Task: estimate the DFT-PBEsol result for fluorite CdF2 in Fm-3m (+0.8% biaxial strain in the (001) plane).
Answer: energy relative to the unstrained cell 0.690 meV/atom and mean in-plane stress, positive in tension 1.573 GPa

Q: What does MACE-MPA-0 (machine-learned potential) give for K in Im-3m (-2% uniaxial strain along [110])?
A: The energy relative to the unstrained cell is 0.307 meV/atom and the uniaxial stress, positive in tension is -0.061 GPa.

Q: What does DFT-PBE give for Zn2SSe in P-4m2 (-3% biaxial strain in the (001) plane)?
A: The energy relative to the unstrained cell is 11.19 meV/atom and the mean in-plane stress, positive in tension is -2.617 GPa.

Q: What does PET-OMAD-S (machine-learned potential) give for delafossite CuAlO2 in R-3m (-0.5% biaxial strain in the (0001) plane)?
A: The energy relative to the unstrained cell is 0.553 meV/atom and the mean in-plane stress, positive in tension is -1.784 GPa.

Task: estimate the PET-MAD-S 1.6 (machine-learned potential) result for ZnTe in F-43m (+2% uniaxial strain along [111]).
Answer: energy relative to the unstrained cell 2.904 meV/atom and uniaxial stress, positive in tension 1.574 GPa

Q: What does PBE+D3 give for cubic BAs (+2.25% biaxial strain in (001), no Poisson relaxation)?
A: The energy relative to the unstrained cell is 13.75 meV/atom and the mean in-plane stress, positive in tension is 6.843 GPa.

Task: estimate the modified Tersoff (force field) result for hexagonal diamond Si in P6<sub>3</sub>/mmc, No. 194 (+3% biaxial strain parallel to (10-10)).
Answer: energy relative to the unstrained cell 23.03 meV/atom and mean in-plane stress, positive in tension 5.783 GPa

Q: What does WC give for LiC in Immm (+0.8% biaxial strain in the (001) plane)?
A: The energy relative to the unstrained cell is 0.586 meV/atom and the mean in-plane stress, positive in tension is 1.002 GPa.

Task: estimate the PET-OMAD-S (machine-learned potential) result for hcp Mg in P63/mmc (+4.5% biaxial strain in the (10-10) plane).
Answer: energy relative to the unstrained cell 17.74 meV/atom and mean in-plane stress, positive in tension 2.574 GPa

Q: What does SevenNet-0 (machine-learned potential) give for ceria (CeO2) in Fm-3m (+1% uniaxial strain along [111])?
A: The energy relative to the unstrained cell is 0.507 meV/atom and the uniaxial stress, positive in tension is 1.194 GPa.

Q: What does DFT-PBEsol give for Ga-I (+1% [100] uniaxial strain) (remark: doubtful: the k-mesh, or the interpolation on it, may be too coarse)?
A: The energy relative to the unstrained cell is 0.224 meV/atom and the uniaxial stress, positive in tension is 0.608 GPa.

Task: estimate the DFT-PBEsol result for magnesite (MgCO3) in R-3c (-0.8% biaxial strain in the (10-10) plane).
Answer: energy relative to the unstrained cell 1.029 meV/atom and mean in-plane stress, positive in tension -1.804 GPa